First-principles data

hexagonal C2SiTa3 [P63/mmc] by HSE06 => ΔH_f -0.64 eV/atom
Au2NiIn [I-4m2] by r2SCAN => theoretical density 14.35 g/cm³, average nearest-neighbor distance 2.842 Å, unit-cell parameter a 4.019 Å, unit-cell parameter c 8.131 Å, ⟨d⟩ from the Ni site to its 12 NNs 2.853 Å
ilmenite-type O3SiZn [R-3] by r2SCAN => lowest zone-center optical phonon frequency (negative if imaginary) 147.6 cm-1, mean high-frequency relative permittivity 3.539, polarization-averaged long-wavelength refractive index 1.881, extraordinary minus ordinary refractive index 0.025; vs experimental value: O3SiZn (amorphous): refractive index 1.65 (at 589 nm)
Au2SnSb [R3m] by LDA => electronic density of states near the Fermi level (within about 0.2 eV) 0.452 states/eV per atom, average Fermi velocity 9.533 10⁵ m/s
Rb5NaH6 [P-62m] by optB88-vdW => average volume per atom 22.4 Å3/atom
CN [Pnnm], -4.5% biaxial strain in the (010) plane, other dimensions held by PBEsol => strain-induced change in total energy 95.02 meV per atom, average of the two in-plane principal stresses (tension taken as positive) -59.71 GPa
rhombohedral KN3 [R-3m] by MVS (remark: doubtful) => CBM effective mass 1.13 m_0
trigonal Ga3PdSc2 [P3m1] by PBEsol => average volume per atom 17.4 Å3/atom
cubic Cu4LiRh [F-43m] by optB86b-vdW => electronic density of states near the Fermi level (within about 0.2 eV) 0.380 states/eV per atom
tetragonal Al3PSb2 [I-4m2] by LAK => average volume per atom 27.1 Å3/atom
monoclinic Ga2Na2O2SSe [Pm], +2% (001) biaxial strain by PBEsol => ε_s 7.6
orthorhombic ordered Cd0.5Hg0.25Zn0.25S0.25Te0.75 [Amm2] by PET-OMat-S (machine-learned potential) => average volume per atom 32.1 Å3/atom
tetragonal In2KSe4Ta [I-42m] by r2SCAN => CBM effective mass 1.06 m_0
GaAl3As2PSb [Pm], -1% biaxial strain in the (001) plane by r2SCAN+D3(BJ) => calculated band-gap energy 0.55 eV
orthorhombic AlBiInSb [Pmm2] by HSE06 => ΔH_f -0.14 eV/atom
Bi3SbS3Te3 [Pm] by HSE06+D3(BJ) => calculated band-gap energy 0.83 eV
B2 CoFe [Pm-3m], -3% biaxial strain in the (111) plane by PBEsol => net magnetic moment μ 2.21 μ_B/atom; vs experimental value: unstrained CoFe (Pm-3m): saturation moment per atom 2.5 μB (0 K)
MgHe2TiF6 [Fm-3m] by LDA => G_H 47.01 GPa, VRH Young's modulus 120.9 GPa, c11 230.4 GPa, c12 25.59 GPa, c44 26.22 GPa
rhombohedral ordered AlSb0.75As0.25 [R-3m], at 4.5 gigapascals by r2SCAN+SOC => electronic density of states near the Fermi level (within about 0.2 eV) 0.375 states/eV per atom
tetragonal ordered Hf0.5Zr0.5TiAs [I4mm] by rMS-RPBEl => electronic density of states near the Fermi level (within about 0.2 eV) 0.495 states/eV per atom
YNiB2 [Amm2] by HSE06 => average volume per atom 13.6 Å3/atom
orthorhombic F5KZr [Immm], -1% (001) biaxial strain by DD-r2SCANH => calculated band-gap energy 12.81 eV
chalcopyrite AgAlSe2 [I-42d], -2% uniaxial strain along [100] by PET-OMAD-S (machine-learned potential) => strain-induced change in total energy 0.925 meV per atom, uniaxial stress (tension positive) -0.614 GPa
NaRbO2 [Imm2] by MS-PBEl => average volume per atom 21.1 Å3/atom
orthorhombic AlAsGa2Sb2 [Imm2] by evGW0@r2SCAN => calculated band-gap energy 1.44 eV
tetragonal Al3Co6CuW2 [I4mm] by r2SCAN => ΔH_f -0.14 eV/atom
orthorhombic Cu3S2SbTe2 [Cmm2], same cell size and shape as Cu3VS2Te2 by PET-OMat-S (machine-learned potential) (remark: without LO-TO splitting) => highest-frequency Γ mode without LO–TO splitting 262 cm-1
monoclinic BiKLaRbSe4 [P2/m] by r2SCAN+SOC => ΔH_f -1.46 eV/atom
tetragonal AgGaMg2Te4 [I-42m] by PET-OMAD-S (machine-learned potential) => ΔH_f -0.51 eV/atom
tetragonal Ba2BrH2I [P4mm] by PBEsol => ε_s 10.2
trigonal Cu2MgPd3 [P-3m1] by HSE06 => bulk modulus B_0 131 GPa
monoclinic NOP [Cc] by r2SCAN => unit-cell parameter a 6.548 Å, cell length b 6.566 Å, unit-cell parameter c 4.611 Å, theoretical density 2.699 g/cm³, average nearest-neighbor distance 1.567 Å, conventional unit-cell parameter β 130.8 degrees